Computed values

Ru (P63/mmc), interstitial S at the prismatic ⟨a⟩ edge dislocation, Burgers vector 1/3⟨11-20⟩, line along [0001], glide plane (1-100), one defect per 8.5 Å of line | RPBE on PBEsol geometries (remark: the same calculation in r2SCAN missed its lab check in other metals) | binding energy to the dislocation (positive = attractive): 4.57 eV
silicon carbide (P6_3mc), C vacancy at the Si core of the basal 90° Shockley partial, 4H polytype, Burgers vector 1/3⟨1-100⟩, line along ⟨11-20⟩, glide plane (0001), core structure: glide set, with the double-period reconstruction, one defect per 12.3 Å of line | HSE06 on r²SCAN geometries (remark: the same calculation in r2SCAN missed its lab check in Si) | binding energy to the dislocation (positive = attractive) for a mid-gap Fermi level, charge state 0 at the core and +2 in the bulk: 2.28 eV | Eb to the dislocation (q = +2, Eb > 0 attractive): 1.39 eV | Eb to the dislocation (q = +1, Eb > 0 attractive): 1.99 eV | Eb to the dislocation (q = 0, Eb > 0 attractive): 2.54 eV | Eb to the dislocation (q = -1, Eb > 0 attractive): 2.94 eV | Eb to the dislocation (q = -2, Eb > 0 attractive): 3.00 eV
gallium arsenide (F-43m), Si on Ga's site at the As core of the 90° Shockley partial, Burgers vector 1/6⟨112⟩, line along ⟨110⟩, glide plane (111), core structure: glide set, with the double-period reconstruction, one defect per 16.0 Å of line | HSE06 on r²SCAN geometries (remark: the same calculation in r2SCAN missed its lab check in Si; includes the potential of a charged line, which depends on the cell) | dislocation binding energy for a Fermi level 0.25 eV above the valence band maximum, positive if attractive: 0.04 eV | dislocation binding energy for a Fermi level 1.11 eV above the valence band maximum, positive if attractive: 1.40 eV
silicon (Fd-3m), In on Si's site at the Frank partial of interstitial type, Burgers vector 1/3⟨111⟩, line along ⟨110⟩, fault plane (111), core structure: 5/7 ring, with every atom fourfold, one defect per 15.4 Å of line | dielectric-dependent r²SCAN hybrid on r²SCAN geometries (remark: the same calculation in r2SCAN missed its lab check) | Eb to the dislocation (q = -1, Eb > 0 attractive): 1.02 eV
gallium nitride (P6_3mc), Na on Ga's site at the threading mixed (a+c) dislocation, 1/3⟨11-23⟩ dislocation on (1-100), line parallel to [0001], energetically preferred core among those found, defect–defect distance along the line 10.4 Å | HSE06 on r²SCAN geometries (remark: the same calculation in r2SCAN missed its lab check in Si; may not be converged with the cell's size; the clean core glided as it trapped holes) | dislocation binding energy for a Fermi level 1 eV above the valence band maximum, positive if attractive: 4.67 eV | dislocation binding energy for a Fermi level 2.79 eV above the valence band maximum, positive if attractive: 2.49 eV
Rh (Fm-3m), interstitial F at the 1/2⟨110⟩ 60° dislocation, Burgers vector 1/2⟨110⟩, line along ⟨110⟩, glide plane (111), one defect per 8.0 Å of line | PBEsol (remark: the same calculation in r2SCAN missed its lab check in other metals) | binding energy to the dislocation (positive = attractive): 2.29 eV
molybdenum (Im-3m), Ge on Mo's site at the 1/2⟨111⟩ screw dislocation, 1/2⟨111⟩ dislocation, line along ⟨111⟩, one defect every 8.1 Å along the dislocation | PBEsol (remark: the same calculation in r2SCAN missed its lab check in other metals) | binding energy to the dislocation (positive = attractive): 0.63 eV
W (Im-3m), Cr on W's site at the 1/2⟨111⟩ edge dislocation, Burgers vector 1/2⟨111⟩, line along ⟨112⟩, glide plane (110), one defect per 7.7 Å of line | RPBE on PBEsol geometries (remark: the same calculation in r2SCAN missed its lab check) | binding energy to the dislocation (positive = attractive): 0.85 eV
Ta (Im-3m), Mn on Ta's site at the 1/2⟨111⟩ screw dislocation, Burgers vector 1/2⟨111⟩, line along ⟨111⟩, one defect per 8.5 Å of line | PBEsol (remark: the same calculation in r2SCAN missed its lab check) | binding energy to the dislocation (positive = attractive): 0.03 eV
niobium (Im-3m), interstitial F at the 1/2⟨111⟩ edge dislocation, slip vector 1/2⟨111⟩ on (110), line sense along ⟨112⟩, one defect per 8.0 Å of dislocation length | r²SCAN on PBEsol geometries (remark: this method missed its lab check in other metals) | binding energy to the dislocation (positive = attractive): 0.58 eV
Ge (Fd-3m), Sn on Ge's site at the Lomer edge dislocation, Burgers vector 1/2⟨110⟩, line along ⟨110⟩, glide plane (001), core structure: 5/7 ring, one defect per 16.1 Å of line | HSE06 on r²SCAN geometries (remark: the same calculation in r2SCAN missed its lab check in Si; an electronic state is unsure; the crystal between the cell's cores is strongly sheared) | Eb to the dislocation (q = 0, Eb > 0 attractive): 0.67 eV
iridium (Fm-3m), Ru on Ir's site at the 1/2⟨110⟩ 60° dislocation, slip vector 1/2⟨110⟩ on (111), line sense along ⟨110⟩, one defect per 8.1 Å of dislocation length | r²SCAN on PBEsol geometries (remark: this method missed its lab check in other metals) | binding energy to the dislocation (positive = attractive): 0.08 eV
GaP (F-43m), interstitial Ni at the P core of the 30° Shockley partial, Burgers vector 1/6⟨112⟩, line along ⟨110⟩, glide plane (111), core structure: glide set, with its core atoms paired along the line, one defect per 15.4 Å of line | HSE06 on r²SCAN geometries (remark: the same calculation in r2SCAN missed its lab check in Si; includes the potential of a charged line, which depends on the cell) | binding energy to the dislocation (positive = attractive) for a mid-gap Fermi level, charge state -1 at the core and 0 in the bulk: 1.01 eV
cobalt (P6_3/mmc), Ar on Co's site at the basal ⟨a⟩ edge dislocation, b = 1/3⟨11-20⟩, ξ ∥ ⟨1-100⟩, gliding on (0001), periodic images of the defect 8.7 Å apart along the line | r²SCAN on RPBE geometries (remark: this method missed its lab check in other metals; this method wrongly puts fcc cobalt below hcp) | binding energy to the dislocation (positive = attractive): 0.87 eV
AlN (P63mc), Si on Al's site at the threading edge (a-type) dislocation, Burgers vector 1/3⟨11-20⟩, line along [0001], glide plane (1-100), core structure: 4 ring, one defect per 10.0 Å of line | dielectric-dependent r²SCAN hybrid on r²SCAN geometries (remark: the same calculation in r2SCAN missed its lab check in Si; the clean core has a lower form, which was corrected for) | Eb to the dislocation (q = +1, Eb > 0 attractive): 0.88 eV